Simulation summary

Zr (space group Fm-3m), W substituting for Zr, 1 in 27
functional: DFT-LDA
density of states N(E) averaged over approximately EF ± 0.4 eV: 1.513 states/eV per atom